Relaxed structures from a DFT study of the reaction N2H4* → 2 NH2* on Ir(111) precovered with 7.8 Cl per nm²

They can include metastable forms and reference structures, such as a clean host or a free molecule. Learned potentials proposed many of the starting structures, and made any amorphous part.

A slab (Cl8Ir96), relaxed in rev-vdW-DF2 with the first 64 atoms held:
104
Lattice="10.9144 0 0 -5.4572 9.4522 0 0 0 27.5" pbc="T T F"
Ir 1.364 0.788 6
Ir 4.093 0.788 6
Ir 6.822 0.788 6
Ir 9.55 0.788 6
Ir 0 3.151 6
Ir 2.729 3.151 6
Ir 5.457 3.151 6
Ir 8.186 3.151 6
Ir -1.364 5.514 6
Ir 1.364 5.514 6
Ir 4.093 5.514 6
Ir 6.822 5.514 6
Ir -2.729 7.877 6
Ir 0 7.877 6
Ir 2.729 7.877 6
Ir 5.457 7.877 6
Ir 0 0 8.228
Ir 2.729 0 8.228
Ir 5.457 0 8.228
Ir 8.186 0 8.228
Ir -1.364 2.363 8.228
Ir 1.364 2.363 8.228
Ir 4.093 2.363 8.228
Ir 6.822 2.363 8.228
Ir -2.729 4.726 8.228
Ir 0 4.726 8.228
Ir 2.729 4.726 8.228
Ir 5.457 4.726 8.228
Ir -4.093 7.089 8.228
Ir -1.364 7.089 8.228
Ir 1.364 7.089 8.228
Ir 4.093 7.089 8.228
Ir 0 1.575 10.456
Ir 2.729 1.575 10.456
Ir 5.457 1.575 10.456
Ir 8.186 1.575 10.456
Ir -1.364 3.938 10.456
Ir 1.364 3.938 10.456
Ir 4.093 3.938 10.456
Ir 6.822 3.938 10.456
Ir -2.729 6.301 10.456
Ir 0 6.301 10.456
Ir 2.729 6.301 10.456
Ir 5.457 6.301 10.456
Ir -4.093 8.665 10.456
Ir -1.364 8.665 10.456
Ir 1.364 8.665 10.456
Ir 4.093 8.665 10.456
Ir 1.364 0.788 12.684
Ir 4.093 0.788 12.684
Ir 6.822 0.788 12.684
Ir 9.55 0.788 12.684
Ir 0 3.151 12.684
Ir 2.729 3.151 12.684
Ir 5.457 3.151 12.684
Ir 8.186 3.151 12.684
Ir -1.364 5.514 12.684
Ir 1.364 5.514 12.684
Ir 4.093 5.514 12.684
Ir 6.822 5.514 12.684
Ir -2.729 7.877 12.684
Ir 0 7.877 12.684
Ir 2.729 7.877 12.684
Ir 5.457 7.877 12.684
Ir 2.735 0.014 14.911
Ir 1.354 2.349 14.903
Ir 4.116 2.349 14.906
Ir 6.833 2.341 14.949
Ir -1.359 2.365 14.885
Ir -2.727 4.727 14.858
Ir 0.017 4.717 14.938
Ir 2.736 4.736 14.905
Ir 5.452 4.705 14.947
Ir -4.087 7.077 14.923
Ir -1.358 7.084 14.925
Ir 1.352 7.082 14.897
Ir 4.11 7.08 14.891
Ir 2.732 9.448 14.883
Ir 5.466 9.428 14.945
Ir 0.005 9.434 14.96
Ir -2.724 6.26 17.044
Ir 0.003 1.575 17.106
Ir 2.726 1.564 17.058
Ir 8.22 1.573 17.091
Ir -1.356 3.944 17.052
Ir 1.355 3.938 17.075
Ir 4.118 3.94 17.08
Ir 6.833 3.921 17.082
Ir 2.736 6.269 17.057
Ir 5.469 6.282 17.149
Ir 4.132 8.633 17.05
Ir -4.077 8.673 17.112
Ir -1.365 8.67 17.108
Ir 1.351 8.661 17.075
Ir 5.487 1.557 17.155
Ir 0.008 6.287 17.153
Cl 2.697 3.174 19.004
Cl 8.162 4.607 19.021
Cl 2.712 7.878 18.954
Cl -2.732 8.559 19.139
Cl 9.628 1.503 19.157
Cl 5.634 1.506 19.467
Cl 0.034 6.2 19.474
Cl 5.408 6.214 19.47
